Calculated properties

At the PBEsol level, the band of the O-C stretch of CH3 bonded to O (mixed with the Si-O stretch of O bonded to Hf and Si; 2 modes per cell) at the reacting site after the step O-H* + O-Hf(OMe)3* → (O)2Hf(OMe)2* + MeOH (earlier: Hf(OMe)4 monomer binds at O-H and loses OMe as MeOH) on amorphous SiO<sub>2</sub> with a surface OH density of 4.1 nm⁻² (1.5 nm² cell) (remark: such values missed their lab check in r2SCAN+rVV10; one small patch, and a learned potential made the glass; the product may have lower forms) shows a harmonic wavenumber (intensity-weighted mean) of 1088 cm-1. According to PBEsol, the band of the symmetric Hf-N stretch of N bonded to two C and Hf (mixed with the rock of CH3 bonded to N; symmetric N-C stretch of CH3 bonded to N; one mode per cell) at the reacting site after the step O-H* + Hf(NMe2)4 → O-Hf(NMe2)3* + HNMe2 on (10-10) face of AlN whose topmost Al atoms each carry one OH and whose topmost N atoms each carry one H (0.9 nm² cell) (remark: the product may have lower forms) has a harmonic wavenumber of 510 cm-1. According to r2SCAN, a S antisite on the Zn site (S<sub>Zn</sub>) in cubic ZnS (charge +2, Cs symmetry, local vibrational mode: the 3rd highest of 3 found about its light atoms, mostly of atoms other than the defect's S, in a phonon gap) (remark: its lab check passed, but had no case like this; the structure may be metastable in r2SCAN; the ground state's spin is unsure; the defect has a further local mode, which wasn't calculated) has a harmonic wavenumber of 238 cm-1, a harmonic wavenumber (64-site cell, one k-point) of 236 cm-1, a harmonic wavenumber (³⁴S in place of ³²S at the defect's S) of 238 cm-1 and a harmonic wavenumber (³⁴S in place of ³²S at an S 1.98 Å from the defect's S) of 236 cm-1. According to PBEsol, the band of the bend of OH bonded to two Al (the higher in wavenumber of 2 such; 5 modes per cell) at the reacting site before the step O-H* + RuCp2 → O-Ru(C5H5)* + CpH on hydroxylated α-Al<sub>2</sub>O<sub>3</sub>(0001) with a bridging OH density of 15.3 nm⁻² (1.4 nm² cell) (remark: such values missed their lab check in r2SCAN+rVV10) has a harmonic wavenumber (intensity-weighted mean) of 910 cm-1. According to PBEsol at r2SCAN's lattice, Hf-site Si (Si<sub>Hf</sub>) in ferroelectric orthorhombic HfO<sub>2</sub> (charge -1, C1 symmetry, local vibrational mode: the only one, mainly a stretch of O-Si) (remark: its lab check passed, but had no case like this; may lie within the host's longitudinal optical band) has a harmonic wavenumber of 773 cm-1. According to rev-vdW-DF2, the band of the rock of CH3 bonded to Ga (the higher in wavenumber of 2 such; 2 modes per cell) at the reacting site before the step O-GaMe2* + H2O → O-GaMe(OH)* + CH4 (earlier: GaMe3 binds at O-H and loses Me as CH4) on amorphous InGaZnO<sub>4</sub> with a surface OH density of 6.9 nm⁻² (1.2 nm² cell) (remark: such values missed their lab check in r2SCAN+rVV10; one small patch, and a learned potential made the glass) has a harmonic wavenumber (intensity-weighted mean) of 739 cm-1. At the r2SCAN+rVV10 level, the band of the bend of CH bonded to two C and two Mo (mixed with the C-C stretch of CH bonded to two C and two Mo; C-C stretch of CH bonded to two C and Mo; the 2nd highest in wavenumber of 7 such; one mode per cell) at the reacting site before the step C5H5* → C5H4* + H* (earlier: Cp is adsorbed alone) on clean Mo(110) surface (1.1 nm² cell) (remark: such values missed their lab check in r2SCAN+rVV10) shows a harmonic wavenumber of 1289 cm-1. According to RPBE at r2SCAN's lattice, a N–Si defect pair (N<sub>O</sub>–Si<sub>Zn</sub>) in ZnO (charge +1, Cs symmetry, local vibrational mode: the highest of 10, shared by the defect's N and Si) (remark: its lab check passed, but had no case like this) has a harmonic wavenumber of 929 cm-1. According to r2SCAN+rVV10, the band of the antisymmetric C-H stretch of CH3 bonded to C (4 modes per cell) at the reacting site after the step ZnEt* → Zn* + Et* (earlier: ZnEt2 dissociates at its bond to Et) on clean Ir(111) surface (1.0 nm² cell) (remark: such values missed their lab check in r2SCAN+rVV10; noisy force constants; the product may have lower forms) has a harmonic wavenumber (intensity-weighted mean) of 3022 cm-1, an anharmonic wavenumber (Morse estimate) of 2886 cm-1 and a harmonic wavenumber with D in place of H of 2236 cm-1. At the r2SCAN level, N on C's site next to interstitial N in 4H-SiC (P63mc) (4H polytype, charge +1, Cs symmetry, local vibrational mode: the 4th highest of 5, in a phonon gap) (remark: its lab check passed, but had no case like this) shows a harmonic wavenumber of 668 cm-1 and a harmonic wavenumber (¹⁵N in place of ¹⁴N at both of the defect's N) of 664 cm-1. At the r2SCAN level, a Li–Sc defect pair (Li<sub>Ga</sub>–Sc<sub>Ga</sub>) in GaN (charge -2, Cs symmetry, local vibrational mode: the 9th highest of 9, in a phonon gap) (remark: its lab check passed, but had no case like this) shows a harmonic wavenumber of 416 cm-1, a harmonic wavenumber (⁶Li in place of ⁷Li at the defect's Li) of 425 cm-1 and a harmonic wavenumber (¹⁵N in place of ¹⁴N at an N 2.05 Å from the defect's Li) of 412 cm-1. According to PBEsol at r2SCAN's lattice, a Si–Zn defect pair (Si<sub>Ga</sub>–Zn<sub>Ga</sub>) in CuAu-type GaInAs<sub>2</sub> (In and Ga in alternate (001) planes (the real alloy is mostly random), charge 0, Cs symmetry, local vibrational mode: the 2nd highest of 3, mainly a stretch of As-Si) has a harmonic wavenumber (64-site cell, one k-point) of 344 cm-1.